{"compound": "Y4Rh", "space_group": "I-42d, tetragonal", "system": "palladium replacing rhodium, 1 of 6 replaced", "method": "r2SCAN", "remark": "doubtful", "density of states within about 0.4 eV of the Fermi level [states/eV per atom]": 0.971, "spin polarisation near the Fermi level [%]": 7.25, "net spin moment of the cell [μB]": 6.189, "largest spin moment on one atom [μB]": 0.092}
{"compound": "Rb2VBr6", "space_group": "Fm-3m, cubic", "method": "LDA", "density of states within about 0.4 eV of the Fermi level [states/eV per atom]": 0.428, "spin polarisation near the Fermi level [%]": 94.74, "largest spin moment on one atom [μB]": 1.046}
{"compound": "ZrP", "space_group": "R3m, rhombohedral", "system": "neutral interstitial zirconium, 28-atom cell, P-rich growth conditions", "method": "r2SCAN", "formation energy [eV]": 7.07}
{"compound": "Ga2AlAs3", "space_group": "R3", "system": "neutral Al vacancy (site 1 of 2), 48-atom cell, from the pure elements", "method": "PBEsol", "formation energy [eV]": 3.57}
{"compound": "MgGa", "space_group": "Cmcm", "system": "(001) surface, 10.3 Å film", "method": "PBEsol", "surface energy [J/m2]": 0.96}
{"compound": "TaRuGe", "space_group": "P-6m2, hexagonal", "system": "(11-20) slab, 4.3 Å thin film", "method": "r2SCAN+rVV10", "remark": "doubtful", "density of states within about 0.2 eV of the Fermi level [states/eV per atom]": 0.998}
{"compound": "Rb2SiAs2", "space_group": "Ibam", "system": "neutral Si vacancy, 30-atom cell", "method": "PBEsol", "calculated widest gap near the Fermi level [eV]": 0.296, "calculated gap between filled and empty levels [eV]": 0.296}
{"compound": "chalcopyrite CuAlS2", "space_group": "I-42d, tetragonal", "system": "gold replacing aluminum, 1 of 8 replaced", "method": "r2SCAN+D3(BJ)-ATM", "remark": "doubtful", "net spin moment of the cell [μB]": 0.427, "largest spin moment on one atom [μB]": 0.036}
{"compound": "LaY4Al5", "space_group": "P4/mmm, tetragonal", "system": "neutral antisite yttrium on the aluminum sublattice (14-fold site), relative to the pure elements, supercell of 40 atoms", "method": "LDA", "remark": "doubtful: it includes the strain energy of another functional's geometry", "formation energy [eV]": 1.20}
{"compound": "NbW3Mo8", "space_group": "Cmmm, orthorhombic", "method": "r2SCAN+D3(BJ)-ATM+SOC", "density of states within about 0.4 eV of the Fermi level [states/eV per atom]": 0.520}
{"compound": "InGa5P2As4", "space_group": "Pm, monoclinic", "method": "r2SCAN", "longitudinal speed of sound in a polycrystal [km/s]": 5.197, "transverse speed of sound in a polycrystal [km/s]": 3.035, "elastic Debye temperature [K]": 353.6}
{"compound": "Mg5AgIn4", "space_group": "P4/mmm, tetragonal", "system": "(110) slab, 4.6 Å thin film", "method": "HSEsol", "calculated band gap [eV]": 0.00}
{"compound": "SrSiV2O8", "space_group": "P-3", "system": "neutral Cu interstitial, 36-atom cell", "method": "r2SCAN", "remark": "doubtful: the result may have an error that comes from the set-up or the analysis", "largest spin moment on one atom [μB]": 0.251}
{"compound": "Mg4Ag3Ge", "space_group": "R-3m, rhombohedral", "system": "(11-20) slab, 7.0 Å thin film", "method": "r2SCAN", "work function [eV]": 3.92}
{"compound": "ZnSe", "space_group": "R3m, rhombohedral", "system": "(11-20) slab, 4.0 Å thin film", "method": "PBEsol", "ionization energy [eV]": 5.92, "experiment": "ZnSe (phase not stated): ionisation energy 6.82 eV (photothreshold)"}
{"compound": "CoNi14Cu", "space_group": "Amm2, orthorhombic", "method": "r2SCAN", "density of states within about 0.4 eV of the Fermi level [states/eV per atom]": 1.155, "spin polarisation near the Fermi level [%]": -73.87, "largest spin moment on one atom [μB]": 2.026}